Simulation summary

We ran PBE on NiAs-type MoN (P6₃/mmc) (+2% axial strain in the [1-100] direction) and found that its strain energy is 5.361 meV/atom and its stress along the uniaxial loading direction (positive for tension) is 8.860 GPa.
We ran PBE on ordered In₀.₇₅Ga₀.₂₅As (P-43m) (+1.6% strain along [111], no Poisson relaxation) and found that its strain energy is 1.831 meV/atom.
We ran PBE on a free-standing 2D crystal of BiSbS₃ (biaxial in-plane strain ε = +6%) and found that its strain energy is 52.01 meV/atom and its average in-plane stress (tensile positive) is 4.526 N/m.
We ran PBEsol on Ag₂PdO₂ (Immm) (+0.75% shear, axes [010] and [001]) and found that its strain energy is -0.019 meV/atom and its shear stress τ is -0.010 GPa.
When ordered Mg₀.₅Zn₀.₅O (P3m1) (-3.6% (0001) biaxial strain, out-of-plane dimension fixed) is calculated with rigid-ion Morse (force field), the strain energy is 32.83 meV/atom and the average in-plane normal stress (+ tensile, − compressive) is -13.31 GPa.
We ran PBE on Ta₂O₅ (Cmmm) (+1.5% axial strain in the [001] direction) and found that its strain energy is 6.231 meV/atom and its stress along the uniaxial loading direction (positive for tension) is 9.802 GPa.
We ran SevenNet-0 (machine-learned potential) on Li₂NbBiO₆ (R3) ((0001)-plane biaxial strain: -1%) and found that its strain energy is 1.604 meV/atom and its average in-plane normal stress (+ tensile, − compressive) is -2.080 GPa.
When La5YO9 (P3m1) (+0.75% biaxial strain in the (11-20) plane) is calculated with PBE, the strain energy is 0.743 meV/atom and the average in-plane normal stress (+ tensile, − compressive) is 1.039 GPa.
When GeSi₅ (I-4m2) (-2.25% (001) biaxial strain, out-of-plane dimension fixed) is calculated with PBE, the strain energy is 14.01 meV/atom and the average in-plane normal stress (+ tensile, − compressive) is -4.960 GPa.
When cubic perovskite BaTiO₃ (+5.4% shear, axes [110] and [001]) is calculated with CHGNet 0.3.0 (machine-learned potential), the strain energy is 11.31 meV/atom and the shear stress τ is 5.140 GPa.
We ran PET-OMat-S (machine-learned potential) on KCdSb (P4/nmm) ((001)-plane biaxial strain: +3%) and found that its strain energy is 7.190 meV/atom and its average in-plane normal stress (+ tensile, − compressive) is 1.068 GPa.
When LiScS₂ (P3m1) (+2% (0001) biaxial strain, out-of-plane dimension fixed) is calculated with PBE+D3(BJ), the strain energy is 4.538 meV/atom and the average in-plane normal stress (+ tensile, − compressive) is 1.908 GPa.
We ran PBEsol on W2MoO9 (Cmmm) (+2.4% biaxial strain in the (001) plane) (remark: doubtful) and found that its strain energy is 22.82 meV/atom.
When a sheet of WMoO6 (-1.6% biaxial strain in its plane) is calculated with PBEsol (remark: doubtful), the strain energy is 9.200 meV/atom.
When Ti₃AlN (Pm-3m) (+1% axial strain in the [110] direction) is calculated with LDA (remark: doubtful), the strain energy is 0.464 meV/atom.
When Al₄SnO₈ (C2/m) ((001)-plane biaxial strain: -1.5%) is calculated with rigid-ion Morse (force field), the strain energy is 5.421 meV/atom and the average in-plane normal stress (+ tensile, − compressive) is -5.687 GPa.
We ran PET-OMat-S (machine-learned potential) on TiTa₂NbC₄ (Cmmm) (+6.75% shear, axes [100] and [001]) and found that its strain energy is 37.69 meV/atom and its shear stress τ is 16.49 GPa.
We ran CHGNet 0.3.0 (machine-learned potential) on Si₄GeC₃ (P-43m) ((001)-plane biaxial strain: +1%) and found that its strain energy is 1.142 meV/atom and its average in-plane normal stress (+ tensile, − compressive) is 1.511 GPa.
We ran r2SCAN on ordered ZnS₀.₅Se₀.₅ (P-4m2) ((001)-plane biaxial strain: +1.5%) and found that its strain energy is 2.093 meV/atom and its average in-plane normal stress (+ tensile, − compressive) is 1.109 GPa.
When rock-salt NaBr (Fm-3m) (+1.5% biaxial strain in the (111) plane, other dimensions held) is calculated with PBE+SOC, the strain energy is 1.947 meV/atom and the average in-plane normal stress (+ tensile, − compressive) is 0.693 GPa.
When Bi₄O₄SeTe (C2/m) (+3% strain along [001], no Poisson relaxation) is calculated with MACE-MPA-0 (machine-learned potential), the strain energy is 7.780 meV/atom and the stress along the uniaxial loading direction (positive for tension) is 4.096 GPa.
We ran PBEsol on In₃PAsSb (P3m1) (+1.5% shear, axes [1-100] and [0001]) and found that its strain energy is 0.444 meV/atom and its shear stress τ is 0.327 GPa.
When 3C-SiC ((110)-plane biaxial strain: +3%) is calculated with PBEsol, the strain energy is 30.87 meV/atom and the average in-plane normal stress (+ tensile, − compressive) is 15.23 GPa.
We ran r2SCAN on ordered GaAs₀.₇₅Sb₀.₂₅ (R3m) ((0001)-plane biaxial strain: -1.6%) and found that its strain energy is 6.367 meV/atom and its average in-plane normal stress (+ tensile, − compressive) is -2.616 GPa.